1. hexagonal Hf<sub>2</sub>As(10-10) [P-62m], 6.2 Å film: LDA density of states within about 0.2 eV of the Fermi level 0.907 states/eV per atom
2. SrAg3Ga [I4mm], (100) surface, 4.7 Å film: PBEsol density of states within about 0.2 eV of the Fermi level 0.509 states/eV per atom
3. orthorhombic IrIn<sub>3</sub>(110) [Pnma], 8.3 Å film: vdW-DF-C09 density of states within about 0.2 eV of the Fermi level 0.423 states/eV per atom
4. orthorhombic Ti<sub>3</sub>Sn(010), 15.6 Å film: PBEsol density of states within about 0.2 eV of the Fermi level 1.189 states/eV per atom
5. orthorhombic MgPd<sub>6</sub>Ag<sub>5</sub>(010) [Cmmm], 18.0 Å film: MS0 density of states within about 0.2 eV of the Fermi level 0.502 states/eV per atom
6. monoclinic Fe<sub>3</sub>Ir<sub>8</sub>(100) [C2/m], 12.2 Å film: PBEsol density of states within about 0.2 eV of the Fermi level 1.174 states/eV per atom, spin polarisation near the Fermi level -0.25 %, largest spin moment on one atom 2.797 μB
7. trigonal Ag<sub>2</sub>CrO<sub>2</sub>(10-10) [P-3m1], 5.0 Å film: r2SCAN density of states within about 0.2 eV of the Fermi level 0.295 states/eV per atom, spin polarisation near the Fermi level 70.52 %, largest spin moment on one atom 2.344 μB
8. CaLaPdAu, (110) film, about 10 Å thick, with Ag for the outermost Au: r2SCAN density of states within about 0.2 eV of the Fermi level 0.789 states/eV per atom
9. orthorhombic LuSn<sub>2</sub>(001) [Cmcm], 4.3 Å film: BEEF-vdW density of states within about 0.2 eV of the Fermi level 0.240 states/eV per atom
10. trigonal Zn<sub>2</sub>Al<sub>7</sub>(10-10) [P-31m], 4.2 Å film: r2SCAN density of states within about 0.2 eV of the Fermi level 0.395 states/eV per atom
11. tetragonal Mn<sub>2</sub>AlSi(110) [P4/mmm], 8.1 Å film: LDA density of states within about 0.2 eV of the Fermi level 0.657 states/eV per atom, spin polarisation near the Fermi level -19.08 %, largest spin moment on one atom 2.724 μB
12. tetragonal Mg<sub>4</sub>In<sub>3</sub>Ga(110) [P4/mmm], 6.8 Å film: r2SCAN density of states within about 0.2 eV of the Fermi level 0.503 states/eV per atom
13. monoclinic Cu<sub>2</sub>Ru<sub>3</sub>O<sub>8</sub>(100) [C2/m], 9.4 Å film: r2SCAN density of states within about 0.2 eV of the Fermi level 0.347 states/eV per atom, spin polarisation near the Fermi level -69.04 %, largest spin moment on one atom 1.191 μB
14. tetragonal NbMoCr<sub>2</sub>C<sub>2</sub> [P4mm]: TM density of states within about 0.2 eV of the Fermi level 0.686 states/eV per atom
15. ZrTaRu, (110) film, about 11 Å thick: r2SCAN density of states within about 0.2 eV of the Fermi level 0.783 states/eV per atom
16. trigonal TiTa<sub>2</sub>WN<sub>4</sub>(11-20) [P3m1], 7.2 Å film: v2-sregTM density of states within about 0.2 eV of the Fermi level 0.576 states/eV per atom